Computed values

With r²SCAN, we obtain for B4 Hf1 Zr1 (#47) a volume of 10.1 Å³/atom.

Calculations on Cu1 Zr3 (#44) with r²SCAN yield a resistivity times mean free path along worst axis of 20.4 ×10⁻¹⁶ Ω m².

Calculations on Na2MnGeCl6 (R3) with r2SCAN+U yield a magnetic moment of 0.00 μB/atom.

Calculations on Ba6 Cl1 I3 Sb2 (#12) with r2SCAN+rVV10 yield a computed band gap of 0.00 eV.

Calculations on AuSiTe (Pnma) with r2SCAN+rVV10 yield a width of hyperbolic range of 1.31 eV and a mean interband ε2 from 800 to 2500 nm of 8.0.

Calculations on Cu1 Fe3 Ti4 (#123) with r²SCAN yield an interband ε2 (3 eV) of 20 and an interband ε2 (5 eV) of 11.

Calculations on CoRh2Zn (P4/mmm) with r²SCAN yield a log moment slope with log volume of 0.24 and a hydrostatic bulk modulus of 206 GPa.

With HSE, we obtain for C10H18N2S2 (C2/c) a computed band gap of 2.67 eV.

With r²SCAN, we obtain for Ga1 Ir1 Ni1 Sc1 (#119) a permittivity at 633 nm (ε1) of -0.29 and a permittivity at 633 nm (ε2) of 16.

Calculations on Fe4 Ta1 Zn1 (#216) with r²SCAN yield a formation energy of 0.00 eV/atom.

Calculations on Bi1 Ga2 La1 (#123) with r2SCAN+rVV10 yield a permittivity at 633 nm (ε1) of -21 and a permittivity at 633 nm (ε2) of 22.

With r2SCAN shifted to the HSE06 gap, we obtain for Ag1 Ca1 Sb1 (#62) a refractive index at long wavelengths of 3.63, an electronic permittivity of 13.2, a refractive index at 589 nm of 4.57, a birefringence at long wavelengths of 0.153, a birefringence at 589 nm of 0.856 and an onset of direct absorption at 1 per μm of 1.20 eV.

Calculations on K2NiF4-type Sr<sub>2</sub>RuO<sub>4</sub> with r²SCAN yield a reflectance (450 nm) of 18 %, a reflectance (550 nm) of 20 %, a reflectance (633 nm) of 14 % and a reflectance (650 nm) of 13 %.

With r²SCAN, we obtain for YTiAs (P4/nmm) an electrons per atom (filled shells, Y 4d) of 2.2, a band centre from the Fermi level (filled shells, Y 4d) of -2.28 eV, an electrons per atom (filled shells, Ti 3d) of 3.0, a band centre from the Fermi level (filled shells, Ti 3d) of -1.33 eV, an electrons per atom (filled shells, As 4s) of 1.5 and a band centre from the Fermi level (filled shells, As 4s) of -11.69 eV.

Calculations on CsGeSbTe3 (P21/m) with r2SCAN+rVV10 yield a formation energy of -0.45 eV/atom.

Calculations on Ni6In2AlSn3 (Pmm2) with r²SCAN yield a states at Fermi level with spin-orbit coupling of 0.50 per eV per atom.